Computed values

1. TiAl₂ intermetallic (space group Cmmm, orthorhombic), ruthenium replacing aluminum (site 1 of 3), 4.17% Ru substitution: DFT (PBEsol) density of electronic states g(E) within roughly 0.4 eV on either side of the Fermi level 0.557 states/eV per atom
2. Pd₈Au₃ intermetallic (space group C2/m, monoclinic), silver replacing gold (next to 12 Pd), substitution level 1/9: r2SCAN meta-GGA cell parameter a 8.901 Å, lattice parameter b 3.945 Å, lattice parameter c 10.12 Å, average bond length at the dopant site (12 nearest neighbors) 2.798 Å, relative change in volume per atom -0.075 %
3. SbTeBr (space group C2/m, monoclinic): HSE06+D3(BJ) theoretical largest E_g near the Fermi energy 1.189 eV, theoretical energy of the lowest unoccupied state relative to the highest occupied state 1.189 eV
4. WMoPd₄ intermetallic (space group P4/mmm, tetragonal): r2SCAN meta-GGA atomic volume 15 Å3/atom
5. YPdBC, (100) surface slab, about 9 Å thick, orientation given in the ordered crystal's axes, with copper in place of the outermost palladium: OFR2 theoretical E_g 0.0 eV
6. MnFe2PtNi4 (space group Amm2): r2SCAN+rVV10 magnetization M 1.7 Bohr magnetons per atom
7. B2 RhAl (space group Pm-3m), Co substituting for Rh, 1 in 16: r2SCAN meta-GGA density of electronic states g(E) within roughly 0.4 eV on either side of the Fermi level 0.311 states/eV per atom
8. calcium iron silicide (CaFe₂Si₂) (space group I4/mmm, tetragonal), (101) slab, t_film = 7.2 Å: HSE12s density of electronic states g(E) within roughly 0.2 eV on either side of the Fermi level 0.325 states/eV per atom, DOS spin polarization near E_F 61.32 %, maximum site-projected spin moment 3.021 Bohr magnetons
9. AlInCu intermetallic (space group Ima2, orthorhombic): MS1 spectral reflectance at 589 nm 79.66 %, n(589 nm) 2.683, imaginary refractive index (589 nm) 6.261, n(193 nm) 0.466, imaginary refractive index (193 nm) 2.066
10. iridium indium oxide (Ir₂InO₆) (space group P3̄1m, trigonal), neutral oxygen-site vacancy, 27-atom cell, μ_i = μ_i(pure element): HSE06 hybrid DFT (remark: doubtful: it includes the strain energy of another functional's geometry) defect formation energy 3.3 eV
11. calcium platinum germanide (Ca₂PtGe₂) (space group C2/m, monoclinic), lead replacing germanium (4-fold site), substitution level 1/12: HISS density of electronic states g(E) within roughly 0.4 eV on either side of the Fermi level 0.306 states/eV per atom
12. La₈Ir₃ intermetallic (space group R3̄, rhombohedral): BLYP density of electronic states g(E) within roughly 0.4 eV on either side of the Fermi level 1.189 states/eV per atom